According to MVS, Ir4RuSi5 in Cmmm has an electronic DOS in a window of about ±0.2 eV centered on the Fermi energy of 0.267 states/eV per atom.
At the DFT-HSE06 level, Al2As2In3Sb3 in Cm ((001) plane strained biaxially by +1%) shows a calculated direct gap Eg,dir of 0.767 eV, a strain energy Es of 1.739 meV/atom and an average in-plane stress (tensile positive) of 0.936 GPa.